DFT results

gaseous Rh(C12H21Si)(C5H11Si)2 (C12H21Si has SMILES Cc1c(C)c([Si](C)(C)C)[c-](C)c1C, C5H11Si has SMILES [CH-]=C[Si](C)(C)C), from the crystal with space group P212121, 4 formula units per primitive cell by rev-vdW-DF2 → permanent electric dipole moment (μ) 2.27 D, mean distance between bonded rhodium and carbon atoms 2.209 Å
surface reaction SiHCl3* → SiHCl2* + Cl* over Si-terminated CoSi2(111) with a preadsorbed cyclopentadienyl density of 4.0 per nm², 1.49 nm² cell by optB88-vdW//rev-vdW-DF2 (remark: the same calculation in rev-vdW-DF2 missed its lab check on clean surfaces' barriers; the layer has a lower arrangement that the search missed; the barrier may be too low, as DFT didn't follow the whole path) → energy barrier for the surface reaction from the adsorbed initial state 1.86 eV, apparent activation barrier, referenced to the gas-phase reactant 1.26 eV
t-phase HfO2 (P42/nmc) with 6.25 cation % La filled layer by layer into adjacent cation planes stacked along [010] of the polar phase and compensating vacancies at 1.56% of the O positions, stress-free, Hf30La2O63 cell by HSE06 on r²SCAN+rVV10 geometries (remark: not checked against measurements; the tetragonal cell is distorted, and is tetragonal only on average) → highest occupied electronic level measured from that of the polar Pca2_1 structure, with energies lined up at the anions 0.05 eV, anion-aligned conduction band edge, with the polar Pca21 phase's conduction band edge as zero 0.74 eV
clean β-Ga2O3(010) slab, surface Ga atom (bonded to 3 O, and to N of the adsorbate; 0.3 Å below the adsorbate-free surface's top heavy atom) beside reacted SiH(NMe2)3 (split into C4H12N2Si (on Ga and O), H (on Ga) and C2H6N (on Ga)), coverage 0.73 per nm² by r²SCAN+rVV10 (remark: the surface is metastable, as it has a lower form; other products may be lower) → shortest Ga–O bond 1.77 Å, longest Ga–O bond 1.92 Å, r(Ga_surf–N_ads) 1.99 Å